First-principles data

V2MoB4 (space group Immm) | r²SCAN | lattice constant a 3.009 Å | lattice constant b 3.088 Å | lattice constant c 13.32 Å
Ti<sub>3</sub>Mo<sub>2</sub>Pt (space group P4/mmm) | GGA-PBEsol | bulk modulus 196 GPa
Co<sub>2</sub>Se<sub>3</sub> (space group R-3c) | GGA-PBEsol | energy of formation -0.4 eV per atom
Sr<sub>3</sub>Cu<sub>4</sub>As<sub>4</sub> (space group P-3m1), Ba<sub>Sr</sub> (site 2 of 2), 1 in 9 | r²SCAN+rVV10 | substitution energy 0.2 eV
In2GaPSb2 (space group I-4m2) | r²SCAN | lattice constant a 4.387 Å | lattice constant c 18.57 Å | density 5.333 g/cm³ | mean distance to the nearest neighbour 2.632 Å | shortest distance between two atoms 2.606 Å
Ba2CdSb2 (space group Ibam) | GGA-PBEsol | bulk modulus 35 GPa
AsP<sub>3</sub> (space group R3), Sb<sub>As</sub>, 1 in 18 | r²SCAN | substitution energy 0.2 eV
Bi<sub>2</sub>Sb<sub>2</sub>SeTe<sub>5</sub> (space group Imm2) | OFR2 (remark: doubtful: it includes the strain energy of another functional's geometry) | energy of formation 0.0 eV per atom
WCoRh (space group Imm2) | HSE12s | computed band gap 0.0 eV
BaPt<sub>4</sub>Si<sub>4</sub> (space group I4/m), (100)-oriented surface, 16.9 Å film | r²SCAN | mean distance to the nearest neighbour 2.478 Å | distance between the film's outermost nuclei 15.48 Å | shortest distance between two atoms 2.318 Å
PdNi3 (space group R-3m), (11-20) surface, 7.7 Å film | GGA-PBEsol | density of states within about 0.2 eV of the Fermi level 1.690 states/eV per atom | spin polarisation near the Fermi level -78.53 % | largest spin moment on one atom 0.851 μB
Ba<sub>6</sub>GaBi<sub>2</sub> (space group P-62m) | MS-PBEl (remark: doubtful: it includes the strain energy of another functional's geometry) | energy of formation -0.6 eV per atom
Mg<sub>2</sub>VO<sub>3</sub> (space group C2/m), neutral v<sub>O</sub> (next to 3 Mg and 3 V), 48-atom cell, from the pure elements | HSE (remark: doubtful: it includes the strain energy of another functional's geometry) | defect formation energy 6.2 eV
RhPt<sub>3</sub>In (space group Cmcm) | HSE (remark: doubtful: it includes the strain energy of another functional's geometry) | energy of formation -0.4 eV per atom
SrVNiAs<sub>2</sub> (space group I-4m2), neutral H<sub>i</sub>, 25-atom cell | r²SCAN | density of states within about 0.4 eV of the Fermi level 0.412 states/eV per atom | spin polarisation near the Fermi level 41.73 % | net spin moment of the cell 6.324 μB | largest spin moment on one atom 1.567 μB
Ba<sub>3</sub>Ag<sub>4</sub>Sn<sub>2</sub> (space group C2/m), (010)-oriented surface, 9.6 Å film | HSE | work function 3.3 eV